[HSE06 ΔSCF on r²SCAN+rVV10 geometries] OH-terminated α-cristobalite SiO2(101) bearing 4.9 single Si–OH groups per square nanometer, C atom (in C4H12NO3Si; bonded to 3 H and Si; one of 2 alike) of the adsorbed product of the step O-SiMe2(NMe2)* + O3 → O-SiMe2(NMeCH2-OOOH)* (earlier: SiMe2(NMe2)2 binds at O-H and loses NMe2 as HNMe2), coverage 0.61 × 10¹⁴ cm⁻² (remark: its lab check passed, but had no case like this; the product may have lower forms): C 1s binding energy (referenced to the vacuum level of the adsorbate-free surface, calibrated to one measured line) = 289.83 eV